DFT results

Calculations on a gain peak (mostly the symmetric C-H stretch of CH2 bonded to two C) in the infrared difference spectrum (after less before, reacting groups only, field normal to the surface, 20 cm-1 line width) of the step Ru(chd)(CO)3 → Ru(chd)(CO)2* + CO (chd = 1,3-cyclohexadiene) on α-cristobalite SiO2(101) with 4.9 single silanols per nm² (1.6 nm² cell) with r²SCAN+rVV10 (remark: such values missed their lab check in r2SCAN+rVV10; the product may have lower forms) yield a band position (harmonic approximation) of 2999 1/cm.